formula & symmetry & system & functional & remark & result \\
\hline
C1 O6 Si2 & C2 & - & DFT-PBEsol & - & hole eff. mass (directional harmonic avg.) 2.721 m₀ \\
ordered Ga0.625Al0.375As & P3m1 & P3m1 order with 12% unlike pairs & DFT (LDA) & doubtful: it includes the strain energy of another functional's geometry & relative energy vs. the P3m1 ordering with 25% heteroatomic pairs -0.613 meV/atom \\
WSTe & P-6m2 & on the lattice of ReSTe & DFT-PBE & doubtful: the gap is so narrow that the bands may be crossed or inverted & calculated E_gap 0.07 eV \\
iron gallium oxide (Fe2GaO4) & Imma & - & DFT-PBEsol & - & cell volume per atom 10.3 Å³/atom \\